DFT results

Q: What does PBE0-D3(BJ) give for gaseous Zn(NMe2)(OiPr)?
A: The r(Zn-N) between the central atom and the ligand is 1.787 Å, the r(Zn-O) between the central atom and the ligand is 1.762 Å, the q_IAO of the central Zn is 1.37 e and the Q_Bader of the central Zn is 1.14 e.